With r²SCAN+rVV10, we obtain for the reaction Ru(EtCp)2 → C14H17Ru* + H* (by C-H scission; Ru(EtCp)2 = bis(ethylcyclopentadienyl)ruthenium) at a full inhibitor layer of butanethiol (bound by BuSH → C4H9S* + H*; 2.5 per nm²) on bare TiC(100) (1.21 nm² cell) (remark: not checked against measurements; an unconfirmed saddle) a saddle-point energy relative to the isolated reactants of 1.56 eV, a barrier height measured from the adsorbed state of 2.59 eV and a shift of the transition-state energy by the inhibitor, inhibited less uninhibited surface, each at its best site of 0.93 eV.
With transition-state theory on optB88-vdW//r²SCAN+rVV10, we obtain for the reaction O-H* + Ru(tmm)(CO)3 → O-Ru(CO)3(tmm·H)* (Ru(tmm)(CO)3 = tricarbonyl(trimethylenemethane)ruthenium) at a full inhibitor layer of butylphosphonic acid (bound by BuPO3H2 + OH* → PC4H10O3* + H2O; 3.4 per nm²), less one molecule per cell, on amorphous MoO3 with 4.1 OH/nm² (model of the native oxide on Mo) (cell footprint 1.46 nm², gas pressure set to 10 Pa) (remark: not checked against measurements; a structure isn't fully relaxed; from a constrained structure, not a true saddle; one patch of a glass that a learned potential made; the reference layer relaxed to a lower form; with estimated vibrations) a decadic logarithm of the rate coefficient in s⁻¹ for reaction out of the adsorbed state at 250 °C of -1.2.
Calculations on the reaction Ru(EtCp)2 → C14H17Ru* + H* (by C-H scission; Ru(EtCp)2 = bis(ethylcyclopentadienyl)ruthenium) at a full inhibitor layer of acetylacetone (enol) (bound by Hacac + OH* → C5H7O2* + H2O; 2.5 per nm²), less one molecule per cell, on non-crystalline RuO2 skin on Ru(0001) carrying 3.8 OH groups per nm² (native oxide of ruthenium, modelled) (cell footprint 1.57 nm², gas pressure set to 10 Pa) with transition-state theory on optB88-vdW//r²SCAN+rVV10 (remark: not checked against measurements; its electronic state is in doubt; one patch of a glass that a learned potential made; with estimated vibrations) yield an Arrhenius activation energy Ea with the adsorbed state as initial state, T = 250 °C of 2.12 eV, a decadic logarithm of the rate coefficient in s⁻¹ for reaction out of the adsorbed state at 250 °C of -6.9, a base-10 logarithm of the reverse rate coefficient in s⁻¹ at 250 °C of 3.2 and a log10(r_fwd / s⁻¹) per site at 250 °C, reverse reaction neglected of -7.4.
With transition-state theory on optB88-vdW//r²SCAN+rVV10, we obtain for the reaction O-[C5H13O2Si]* + MoO2Cl2 → O-MoOCl2(O[C5H13O2Si])* at a full inhibitor layer of trimethoxy(propyl)silane (bound by Si(nPr)(OMe)3 + H* → SiC5H13O2* + CH4O; 2.0 per nm²), less one molecule per cell, on amorphous WO3 with 4.1 × 10¹⁴ OH/cm² (model of W native oxide) (cell footprint 1.46 nm², gas pressure set to 10 Pa) (remark: not checked against measurements; from a constrained structure, not a true saddle; one patch of a glass that a learned potential made; with estimated vibrations) a decadic logarithm of the rate coefficient in s⁻¹ for reaction out of the adsorbed state at 400 °C of -0.9.